Simulation summary

CF4 adsorbed on Ir(211); detailed balance with unit sticking on optB88-vdW//rev-vdW-DF2 (remark: the same calculation in rev-vdW-DF2 missed its lab check on binding energies); log10 of the rate constant for desorption in s⁻¹ at 200 °C 12.3; log10 of the rate constant for desorption in s⁻¹ at 300 °C 12.6; log10 of the rate constant for desorption in s⁻¹ at 400 °C 12.7
CH3NCH2 adsorbed on W(110); detailed balance with unit sticking on rev-vdW-DF2 (remark: this method missed its lab check on binding energies); log10 of the rate constant for desorption in s⁻¹ at 200 °C -11.9; log10 of the rate constant for desorption in s⁻¹ at 300 °C -6.8; log10 of the rate constant for desorption in s⁻¹ at 400 °C -3.1
CH3NH2 adsorbed on Ni/Si-terminated NiSi(111); detailed balance with unit sticking on rev-vdW-DF2 (remark: this method missed its lab check on binding energies); log10 of the rate constant for desorption in s⁻¹ at 200 °C 2.1; log10 of the rate constant for desorption in s⁻¹ at 300 °C 4.6; log10 of the rate constant for desorption in s⁻¹ at 400 °C 6.3
Si2Cl6/MoSi2(10-11) (hexagonal phase, Si termination); detailed balance with unit sticking on rev-vdW-DF2 (remark: this method missed its lab check on binding energies); log10 of the rate constant for desorption in s⁻¹ at 200 °C 11.7; log10 of the rate constant for desorption in s⁻¹ at 300 °C 12.5; log10 of the rate constant for desorption in s⁻¹ at 400 °C 13.0
Al(CH3)I2 adsorbed on the Al-terminated Al3Ti(110) surface; detailed balance with unit sticking on optB88-vdW//rev-vdW-DF2 (remark: the same calculation in rev-vdW-DF2 missed its lab check on binding energies; some starts fell apart, so it may be short-lived); log10 of the rate constant for desorption in s⁻¹ at 200 °C -3.0; log10 of the rate constant for desorption in s⁻¹ at 300 °C 0.5; log10 of the rate constant for desorption in s⁻¹ at 400 °C 2.9
CH2CHCCH adsorbed on Mo/N-terminated β-Mo2N(001); detailed balance with unit sticking on r2SCAN+rVV10//rev-vdW-DF2 (remark: the same calculation in rev-vdW-DF2 missed its lab check on binding energies; the program warned about an electronic state); log10 of the rate constant for desorption in s⁻¹ at 200 °C -23.1; log10 of the rate constant for desorption in s⁻¹ at 300 °C -15.7; log10 of the rate constant for desorption in s⁻¹ at 400 °C -10.6
CH3NC(CH3)NCH2 on Co(0001); detailed balance with unit sticking on r2SCAN+rVV10//rev-vdW-DF2 (remark: the same calculation in rev-vdW-DF2 missed its lab check on binding energies); log10 of the rate constant for desorption in s⁻¹ at 200 °C -8.8; log10 of the rate constant for desorption in s⁻¹ at 300 °C -4.0; log10 of the rate constant for desorption in s⁻¹ at 400 °C -0.7
adsorbed SiH3I on Si–Ti-terminated C54-TiSi2(131) (lattice constants ordered a < b < c); detailed balance with unit sticking on rev-vdW-DF2 (remark: this method missed its lab check on binding energies; some starts fell apart, so it may be short-lived); log10 of the rate constant for desorption in s⁻¹ at 200 °C -1.7; log10 of the rate constant for desorption in s⁻¹ at 300 °C 1.4; log10 of the rate constant for desorption in s⁻¹ at 400 °C 3.6
SiF3CH3 adsorbed on the Si-terminated (112) surface of tetragonal WSi2; detailed balance with unit sticking on r2SCAN+rVV10//rev-vdW-DF2 (remark: the same calculation in rev-vdW-DF2 missed its lab check on binding energies); log10 of the rate constant for desorption in s⁻¹ at 200 °C 12.4; log10 of the rate constant for desorption in s⁻¹ at 300 °C 12.9; log10 of the rate constant for desorption in s⁻¹ at 400 °C 13.1
Hacac adsorbed on Mo(321), Hacac: acetylacetone (enol); detailed balance with unit sticking on RPBE//rev-vdW-DF2 (remark: the same calculation in rev-vdW-DF2 missed its lab check on binding energies); log10 of the rate constant for desorption in s⁻¹ at 200 °C 4.3; log10 of the rate constant for desorption in s⁻¹ at 300 °C 6.8; log10 of the rate constant for desorption in s⁻¹ at 400 °C 8.5
Al/Co-terminated CoAl(110) with adsorbed AlF3; detailed balance with unit sticking on RPBE//rev-vdW-DF2 (remark: the same calculation in rev-vdW-DF2 missed its lab check on binding energies); log10 of the rate constant for desorption in s⁻¹ at 200 °C 4.6; log10 of the rate constant for desorption in s⁻¹ at 300 °C 6.7; log10 of the rate constant for desorption in s⁻¹ at 400 °C 8.1
C2H6 on Ru(0001); detailed balance with unit sticking on rev-vdW-DF2 (remark: this method missed its lab check on binding energies); log10 of the rate constant for desorption in s⁻¹ at 200 °C 11.6; log10 of the rate constant for desorption in s⁻¹ at 300 °C 12.0; log10 of the rate constant for desorption in s⁻¹ at 400 °C 12.2